At the EAM (force field) level, Pt7Co (I4/mmm, no. 139) shows an elastic constant C44 of 91.56 GPa, a Poisson's ratio (Hill average) of 0.382, a longitudinal speed of sound in a polycrystal of 4.333 km/s, a transverse speed of sound in a polycrystal of 1.891 km/s and an elastic Debye temperature of 260.7 K.
According to PET-OMat-S (machine-learned potential), MgCu2ZrTe4 (I-42m) has an elastic constant C44 of 11.87 GPa, a Poisson's ratio (Hill average) of 0.390, a longitudinal speed of sound in a polycrystal of 3.386 km/s, a transverse speed of sound in a polycrystal of 1.440 km/s and an elastic Debye temperature of 155.0 K.
At the SevenNet-0 (machine-learned potential) level, Au4ZrMg2Ge (P4/mmm, no. 123) shows an elastic constant C44 of 21.56 GPa, a Poisson's ratio (Hill average) of 0.425, a longitudinal speed of sound in a polycrystal of 3.459 km/s, a transverse speed of sound in a polycrystal of 1.248 km/s and an elastic Debye temperature of 158.9 K.
At the MACE-MPA-0 (machine-learned potential) level, SnLaSbS6 (P312, no. 149) shows an elastic constant C44 of 17.57 GPa, a Poisson's ratio (Hill average) of 0.386, a longitudinal speed of sound in a polycrystal of 4.179 km/s, a transverse speed of sound in a polycrystal of 1.801 km/s and an elastic Debye temperature of 205.8 K.
According to GGA-PBEsol, AlRhTiMg (F-43m, no. 216) has an elastic constant C44 of 103.9 GPa, a Poisson's ratio (Hill average) of 0.300, a longitudinal speed of sound in a polycrystal of 6.340 km/s, a transverse speed of sound in a polycrystal of 3.389 km/s and an elastic Debye temperature of 457.9 K.
According to MACE-MPA-0 (machine-learned potential), IrCuAl2 (P-6m2) has an elastic constant C44 of 71.88 GPa, a Poisson's ratio (Hill average) of 0.293, a longitudinal speed of sound in a polycrystal of 5.012 km/s, a transverse speed of sound in a polycrystal of 2.714 km/s and an elastic Debye temperature of 374.3 K.
At the SevenNet-l3i5 (machine-learned potential) level, ordered K2NaAs0.5P0.5 (P-6m2, no. 187) shows an elastic constant C44 of 10.16 GPa, a Poisson's ratio (Hill average) of 0.278, a longitudinal speed of sound in a polycrystal of 3.877 km/s, a transverse speed of sound in a polycrystal of 2.150 km/s and an elastic Debye temperature of 224.5 K.
According to GGA-PBEsol, LiNaKAs (R3m, no. 160) has an elastic constant C44 of 6.48 GPa, a Poisson's ratio (Hill average) of 0.223, a longitudinal speed of sound in a polycrystal of 3.815 km/s, a transverse speed of sound in a polycrystal of 2.278 km/s and an elastic Debye temperature of 248.3 K.
According to GGA-PBEsol, Ru2Ni2GeSi (P4mm) has an elastic constant C44 of 66.14 GPa, a largest spin moment on one atom of 0.566 μB, a Drude plasma energy (mean over directions) of 3.395 eV, a Drude plasma energy (in the basal plane) of 3.574 eV, a Drude plasma energy (along c) of 3.005 eV and a resistivity times mean free path, ρλ (mean over directions) of 10.62 10⁻¹⁶ Ω m².
At the PET-OMat-S (machine-learned potential) level, ZnCd6Te7 (R3m, no. 160) shows an elastic constant C44 of 12.07 GPa, a Poisson's ratio (Hill average) of 0.328, a longitudinal speed of sound in a polycrystal of 3.129 km/s, a transverse speed of sound in a polycrystal of 1.582 km/s and an elastic Debye temperature of 160.8 K.
According to PET-OMat-S (machine-learned potential), ScGa2AlN4 (P-42m) has an elastic constant C44 of 100.3 GPa, a Poisson's ratio (Hill average) of 0.294, a longitudinal speed of sound in a polycrystal of 7.580 km/s, a transverse speed of sound in a polycrystal of 4.093 km/s and an elastic Debye temperature of 590.8 K.
At the PET-MAD-S 1.6 (machine-learned potential) level, Ca2TeF2 (I4/mmm, no. 139) shows an elastic constant C44 of 24.04 GPa, a Poisson's ratio (Hill average) of 0.249, a longitudinal speed of sound in a polycrystal of 4.978 km/s, a transverse speed of sound in a polycrystal of 2.878 km/s and an elastic Debye temperature of 352.6 K.
At the PET-OMat-S (machine-learned potential) level, VKF2Cl2 (P4/mmm, no. 123) shows an elastic constant C44 of 11.61 GPa, a Poisson's ratio (Hill average) of 0.288, a longitudinal speed of sound in a polycrystal of 5.347 km/s, a transverse speed of sound in a polycrystal of 2.917 km/s and an elastic Debye temperature of 347.8 K.
According to SevenNet-0 (machine-learned potential), AlCu2Nb (P6_3/mmc, no. 194) has an elastic constant C44 of 40.06 GPa, a Poisson's ratio (Hill average) of 0.388, a longitudinal speed of sound in a polycrystal of 5.372 km/s, a transverse speed of sound in a polycrystal of 2.296 km/s and an elastic Debye temperature of 316.3 K.
At the SevenNet-l3i5 (machine-learned potential) level, AlNbMn (P6_3/mmc, no. 194) shows an elastic constant C44 of 37.40 GPa, a Poisson's ratio (Hill average) of 0.338, a longitudinal speed of sound in a polycrystal of 5.449 km/s, a transverse speed of sound in a polycrystal of 2.698 km/s and an elastic Debye temperature of 364.3 K.
According to SevenNet-l3i5 (machine-learned potential), Au3Fe (I4/mmm, no. 139) has an elastic constant C44 of 47.18 GPa, a Poisson's ratio (Hill average) of 0.408, a longitudinal speed of sound in a polycrystal of 3.366 km/s, a transverse speed of sound in a polycrystal of 1.325 km/s and an elastic Debye temperature of 175.5 K.
At the PET-OMat-S+D3(BJ) (machine-learned potential) level, ordered ZnS0.5Se0.25Te0.25 (P3m1, no. 156) shows an elastic constant C44 of 20.35 GPa, a Poisson's ratio (Hill average) of 0.323, a longitudinal speed of sound in a polycrystal of 4.398 km/s, a transverse speed of sound in a polycrystal of 2.250 km/s and an elastic Debye temperature of 266.5 K.
At the PET-OMat-S (machine-learned potential) level, Al6Ga2Ru (P-62m, no. 189) shows an elastic constant C44 of 36.39 GPa, a Poisson's ratio (Hill average) of 0.318, a longitudinal speed of sound in a polycrystal of 5.409 km/s, a transverse speed of sound in a polycrystal of 2.794 km/s and an elastic Debye temperature of 367.1 K.
At the PET-OMAD-S (machine-learned potential) level, ordered In0.4Ga0.6P0.6As0.4 (R3m, no. 160) shows an elastic constant C44 of 28.92 GPa, a Poisson's ratio (Hill average) of 0.282, a Vickers hardness (empirical estimate) of 5.073 GPa, a longitudinal speed of sound in a polycrystal of 4.766 km/s, a transverse speed of sound in a polycrystal of 2.627 km/s and an elastic Debye temperature of 305.4 K.
According to GGA-PBEsol, NiAuTe (F-43m) has an elastic constant C44 of 9.92 GPa, a Drude plasma energy (mean over directions) of 5.418 eV, a resistivity times mean free path, ρλ (mean over directions) of 11.14 10⁻¹⁶ Ω m², a Poisson's ratio (Hill average) of 0.450, a longitudinal speed of sound in a polycrystal of 3.453 km/s and a transverse speed of sound in a polycrystal of 1.043 km/s.
According to SevenNet-0 (machine-learned potential), MoTiZr2N4 (I4/mmm, no. 139) has an elastic constant C44 of 25.65 GPa, a Poisson's ratio (Hill average) of 0.391, a longitudinal speed of sound in a polycrystal of 6.957 km/s, a transverse speed of sound in a polycrystal of 2.941 km/s and an elastic Debye temperature of 442.8 K.
According to DFT-LDA, WHfS2Te2 (P-6m2, no. 187) has an elastic constant C44 of 13.18 GPa and a Poisson's ratio (Hill average) of 0.269.
According to PET-OMat-S (machine-learned potential), PdNiTi2 (P4mm, no. 99) has an elastic constant C44 of 63.83 GPa and a Poisson's ratio (Hill average) of 0.331.
At the PET-OMAD-S (machine-learned potential) level, AlCaAs (I4/mmm, no. 139) (remark: doubtful: the cell is unstable against strain in DFT) shows an elastic constant C44 of 34.26 GPa, a Poisson's ratio (Hill average) of 0.237, a longitudinal speed of sound in a polycrystal of 5.184 km/s, a transverse speed of sound in a polycrystal of 3.042 km/s and an elastic Debye temperature of 365.1 K.